First-principles data

Compound & Space group & Case & Method & Result & experiment \\
\hline
GaSi2Se & P-3m1 & - & r²SCAN+rVV10 & energy of formation -0.3 eV/atom & - \\
CuK4O4 & I-42m, #121 & - & r2SCAN & largest atomic moment 1.01 μB; magnetisation 0.00 T; lead of parallel spins over the best other order -1 meV per magnetic atom & - \\
dimagnesium silicate (Mg2SiO4) & Cmc21, #36 & - & r2SCAN & density 3.85 g/cm³; energy above competing phases 208 meV/atom; cohesive energy 5.65 eV/atom & Mg2SiO4 (forsterite, Pnma): density 3.214 g/cm³ (at STP) \\
CuFe4LiO8 & R3m, #160 & - & r2SCAN & net moment 0.9 μB/atom & - \\
CdNa2S2 & Ibam, #72 & - & r²SCANh & energy of formation -1.1 eV/atom & - \\
Ta2Ni3Ge & P63/mmc & - & r2SCAN & density 12.80 g/cm³; energy above competing phases 27 meV/atom; cohesive energy 5.99 eV/atom; states at Fermi level 0.51 per eV per atom & - \\
Ba2Zn2TiN4 & P42/mcm & - & HSE06 & theoretical band gap 2.1 eV & - \\
CsBa2Ta3O10 & P4/mmm & - & r2SCAN & bulk modulus 98 GPa & - \\
BaI6Ra2 & I4/mmm, #139 & - & r²SCAN+rVV10 & theoretical band gap 4.0 eV & - \\
Ag3F10Li2Ni2 & I4/mmm, #139 & - & r²SCAN+U & volume 12 Å³/atom & - \\
AgCd2InSe4 & Pmn21 & - & r²SCAN+rVV10 & energy of formation -0.6 eV/atom & - \\
CaF3Li & Cmcm, #63 & - & r2SCAN & volume 11 Å³/atom & - \\
O3Rb2S2V2 & C2/m, #12 & - & r²SCAN+rVV10 & density 3.72 g/cm³; energy above competing phases 110 meV/atom; cohesive energy 4.90 eV/atom; states at Fermi level 0.35 per eV per atom & - \\
BaN2Ti & Cmce, #64 & - & r2SCAN & energy of formation -1.5 eV/atom & - \\
Ni3Sn2Y & P6/mmm, #191 & - & r2SCAN & density 8.04 g/cm³; energy above competing phases 122 meV/atom; cohesive energy 4.42 eV/atom; states at Fermi level 0.75 per eV per atom & - \\
CoNi2B2 & C2/m & - & r2SCAN & energy of formation -0.3 eV/atom & - \\
NSbTh & P4/nmm, #129 & no spin & r2SCAN & volume 24 Å³/atom & - \\
ArC6 & Im-3m, #229 & - & PBE & volume 7 Å³/atom & - \\
lithium metaniobate (LiNbO3) & Cmcm, #63 & - & a learned potential, which relaxed it where DFT didn't & volume, as a learned potential alone relaxes it 11.40 Å³ per atom; formation energy, as a learned potential alone relaxes it -2.749 eV per atom; energy above rivals, as a learned potential alone relaxes it 50 meV per atom & - \\
Nd2TeS2 & P-3m1 & - & PBE & energy of formation -1.9 eV/atom & - \\
cubic double perovskite barium magnesium tungstate & - & - & HSE06 & net moment 0.0 μB/atom & - \\
FeMn2Zn & P4/nmm, #129 & - & r2SCAN & energy of formation 0.0 eV/atom & - \\
Br3CuV & Cmcm, #63 & - & r²SCAN+U+rVV10 & net moment 0.0 μB/atom & - \\
BeCs2Mn2Te4 & P42/mcm, #132 & - & r²SCAN+rVV10 & largest atomic moment 4.26 μB; magnetisation 0.00 T; lead of parallel spins over the best other order -92 meV per magnetic atom & - \\
zirconium(III) iodide (ZrI3) & Pmmn, #59 & - & r²SCAN+D4 & density 4.93 g/cm³; energy above competing phases -57 meV/atom & ZrI3 (phase not stated): density 5.18 g/cm³ \\
ruarsite (AsRuS) & - & - & r2SCAN & net moment 0.0 μB/atom & - \\
Cr3ReB4 & Imm2 & - & PBE & shear modulus 202 GPa; Young's modulus 500 GPa & - \\
Ba2O6SrTe & R-3, #148 & - & the Bethe-Salpeter equation (on r²SCAN's bands) & binding energy of the lowest singlet exciton by the Bethe-Salpeter equation 0.997 eV; height of the first bright exciton above the lowest singlet 734 meV; total oscillator strength of the first bright exciton 0.97 per nm³; best-polarised oscillator strength of the first bright exciton 2.9 per nm³; height of the lowest singlet exciton above the lowest triplet 257.9 meV & - \\
Fe3K2S4 & Ibam, #72 & - & r2SCAN & volume 21 Å³/atom & - \\